DFT results

Compound	Space group	System	Functional	Remark	E_surf [J/m^2]
K2NiF4-type C2S	I4/mmm, #139	(100) surface plane, t_film = 5.3 Å	PET-OMat-S (machine-learned potential)	-	1.21
AgPt2Mg6	P-3m1, #164	(10-11) surface plane, t_film = 14.4 Å	PBEsol	-	0.92
GaVO2	R-3m, #166	(11-20) surface plane, t_film = 4.1 Å	PBEsol	-	1.21
Ti2HfC2	R-3m, #166	(11-20) surface plane, t_film = 4.7 Å	SevenNet-l3i5 (machine-learned potential)	-	2.60
NiPt6Mn2	Fmmm, #69	(010) surface plane, t_film = 11.3 Å	r2SCAN	not the ground state	1.68
InCu4Mn	P6_3mc, #186	(10-10) surface plane, t_film = 8.4 Å	PBEsol	-	1.50
RhCs2F4Cl2	I4/mmm, #139	(100) surface plane, t_film = 3.5 Å	r2SCAN+D3(BJ)-ATM	-	0.24
AuCaSr2	Pnma, #62	(100) surface plane, t_film = 11.9 Å	r2SCAN+D3(BJ)	-	0.68
PdPtBa2	P2_1/m, #11	(100) surface plane, t_film = 11.4 Å	MACE-MPA-0 (machine-learned potential)	-	0.48
ZrAlMoN3	I4mm	(110) surface, 6.5 Å film	PBEsol	-	1.43
NbVO4	C2/m, #12	(001) surface plane, t_film = 18.7 Å	AM05	doubtful: it includes the strain energy of another functional's geometry	0.77
Rh4VMg3	P4/mmm, #123	(110) surface plane, t_film = 10.8 Å	SCAN+rVV10	doubtful: it includes the strain energy of another functional's geometry	2.03